Computed values

When the dissociation of adsorbed BHF into adsorbed BF and H on Mo(321) is calculated with r²SCAN+rVV10//rev-vdW-DF2 (remark: not checked against measurements), the reaction energy at infinite separation of the adsorbed species is -0.39 eV.
We ran PBE0-D3(BJ) on r²SCAN+rVV10 geometries on the reaction Si-CH3 + NH3 → Si-NH2 + CH4 of one molecule with one Si-CH3 bond in hydrogenated amorphous silicon carbide (SiC:H) with 42% H (modelled as Si40C44H60) (mean over 3 typical bonds) (remark: the same calculation in r2SCAN+rVV10 missed its lab check on reaction energies; the glass is a bond-switching model) and found that its reaction energy ΔE (from the isolated molecule and bare glass, byproduct released as gas, negative if favorable) is -0.67 eV.
When the reaction SiCl3* → SiCl2* + Cl* on Sc/Si-terminated ScSi(010) (axes c < a < b) is calculated with RPBE//rev-vdW-DF2 (remark: not checked against measurements; the program warned about an electronic state), the reaction energy at infinite separation of the adsorbed species is -1.18 eV.
When the reaction O-H* + CCTBA → O-Co2(CO)6(C6H10·H)* (CCTBA = dicobalt hexacarbonyl tert-butylacetylene) on amorphous SiO$_2$ film surface with an areal OH density of 4.1/nm² (lateral cell area: 1.45 nm²) is calculated with r²SCAN+rVV10 (remark: not checked against measurements; one patch of a glass that a learned potential made; the reference surface relaxed to a lower form; the slab has a lower form), the ΔE$_{rxn}$ (separated reactants → adsorbed products) is -0.41 eV.
When the dissociation step *Al(CH$_3$)F$_2$ → *AlF$_2$ + *CH$_3$ on the (110) facet of W is calculated with RPBE//rev-vdW-DF2 (remark: this method puts whole depositions too far uphill), the reaction energy at infinite separation of the adsorbed species is -0.21 eV.
We ran rev-vdW-DF2 on the dissociation of adsorbed CH$_3$CH(CH$_3$)CH(CH$_3$)CH$_3$ into adsorbed CH$_3$CH(CH$_3$)C(CH$_3$)CH$_3$ and H on Ru(10$\bar{1}$1) (remark: not checked against measurements) and found that its reaction energy at infinite separation of the adsorbed species is -0.10 eV.
When the reaction HfCl3* → HfCl2* + Cl* (further dissociation; following HfCl4 → HfCl3* + Cl*; the grafted Hf is bonded to three O of the surface) on adsorbate-free amorphous InGaZnO$_4$ (periodic cell with a 1.16 nm² cross section) is calculated with RPBE//r²SCAN+rVV10 (remark: not checked against measurements; one patch of a glass that a learned potential made), the reaction energy (to the product, at the best site found) is -0.28 eV.
When the reaction O-H* + AlMe3 → O-AlMe2* + CH4 (AlMe3 = trimethylaluminium) on amorphous Al2O3 with 7.2 OH per nm² (1.11 nm² cell) is calculated with r²SCAN+rVV10 (remark: not checked against measurements; one patch of a glass that a learned potential made; the slab has a lower form), the ΔE$_{rxn}$ (separated reactants → adsorbed products) is -3.58 eV, the reaction energy from the separated reactants to the separated products is -3.37 eV and the energy of desorption of the volatile product is 0.20 eV.
When the dissociation of adsorbed CCHCHCHCCH$_2$CH$_2$CHO into adsorbed CCHCHCHCCH$_2$CH$_2$CO and H on Rh(111) is calculated with rev-vdW-DF2 (remark: not checked against measurements), the reaction energy at infinite separation of the adsorbed species is -0.66 eV.
When CCHO(a) → HCO(a) + C(a) on the iridium (111) surface is calculated with rev-vdW-DF2 (remark: not checked against measurements), the reaction energy at infinite separation of the adsorbed species is -0.10 eV.
When the reaction Ti(CH3CH(CH3)O)4* → Ti(CH3CH(CH3)O)3(CH3C(CH3)O)* + H* on N/Ti-terminated TiN(100) is calculated with optB88-vdW//rev-vdW-DF2 (remark: this method puts whole depositions too far uphill), the reaction energy at infinite separation of the adsorbed species is 1.30 eV.
We ran rev-vdW-DF2 on the reaction CH$_2$CO* → CH$_2$* + CO* on Ni-terminated δ-Ni$_2$Si(100) (axes b < a < c) (remark: not checked against measurements) and found that its reaction energy at infinite separation of the adsorbed species is -0.52 eV.
When the reaction NMe3 → C3H9N* (in which the surface's N-Si bond parts; NMe3 = trimethylamine) on amorphous Si3N4 with 4.3 NH2 and 4.3 NH per nm² (1.16 nm² cell) is calculated with r²SCAN+rVV10 (remark: not checked against measurements; its edge-sharing tetrahedra may be unusually reactive; one patch of a glass that a learned potential made; other bonds change too; the slab has a lower form), the ΔE$_{rxn}$ (separated reactants → adsorbed products) is -0.53 eV.
We ran optB88-vdW//rev-vdW-DF2 on the reaction H2O* + O* → 2 OH* on Ni/Si-terminated NiSi(010) (axes b < a < c) (remark: not checked against measurements) and found that its reaction energy at infinite separation of the adsorbed species is -0.57 eV.
We ran rev-vdW-DF2 on the reaction SiH2F2* → SiH2F* + F* on Mo/Si-terminated tetragonal MoSi2(110) (remark: not checked against measurements) and found that its reaction energy at infinite separation of the adsorbed species is 0.43 eV.
When the reaction SiCl* + H* → HCl* + Si* on Si-terminated C54-TiSi2(111) is calculated with RPBE//rev-vdW-DF2 (remark: not checked against measurements; the surface itself rearranges), the reaction energy at infinite separation of the adsorbed species is 0.86 eV.
We ran HSE06-D3(BJ)//r²SCAN+rVV10 on the reaction I* + H* → HI(g) (recombinative desorption) at the two atoms of one dimer (Si-I and Si-H) on (001)-(2×1) surface of Si, clean away from the reaction site (2.36 nm² slab cell) (remark: not checked against measurements) and found that its reaction energy including product desorption is 3.09 eV.
When the reaction O-H* + MoCl5 → O-MoCl4* + HCl at a full inhibitor layer of ethanol (bound by EtOH + OH* → C2H5O* + H2O; 5.9 per nm²), less one molecule per cell, on amorphous HfO$_2$ film surface with an areal OH density of 6.7/nm² (lateral cell area: 1.19 nm²) is calculated with HSE06-D3(BJ)//r²SCAN+rVV10 (remark: not checked against measurements; one patch of a glass that a learned potential made; the separated products may be too high), the reaction energy from the separated reactants to the separated products is -0.04 eV.
We ran r²SCAN+rVV10//rev-vdW-DF2 on the reaction Ru(chd)* → Ru* + chd* on Al-terminated RuAl(100) precovered with 9.3 Al per nm² (1.07 nm² cell, chd: 1,3-cyclohexadiene) (remark: this method puts whole depositions too far uphill) and found that its reaction energy at infinite separation of the adsorbed species is 0.96 eV.
When the elementary step H$_2$O(ads) + Cl(ads) → HCl(ads) + OH(ads) on the Al-terminated (110) surface of Al$_3$Ti is calculated with r²SCAN+rVV10//rev-vdW-DF2 (remark: not checked against measurements), the reaction energy at infinite separation of the adsorbed species is 0.46 eV.
When dissociation of adsorbed CH$_3$NH into CH$_2$NH* and H* on Si-terminated Mo$_5$Si$_3$(110) is calculated with rev-vdW-DF2 (remark: not checked against measurements), the reaction energy at infinite separation of the adsorbed species is 0.01 eV.
When the transfer of one bromine atom from adsorbed MoO$_2$Br$_2$ to the Mo/N-terminated β-Mo$_2$N(001) surface to leave adsorbed MoO$_2$Br is calculated with RPBE//rev-vdW-DF2 (remark: this method puts whole depositions too far uphill), the reaction energy at infinite separation of the adsorbed species is 0.13 eV.